Computed values

Within DFT-PBEsol, wurtzite zinc(II) oxide (space group No. 186) (+0.75% axial strain in the [0001] direction) is found to have a lowest optical phonon at the zone centre (negative if imaginary) of 87.46 cm⁻¹. Within DFT-PBEsol, rubidium indium diselenide (space group No. 166) is found to have a lowest optical phonon at the zone centre (negative if imaginary) of 64.60 cm⁻¹.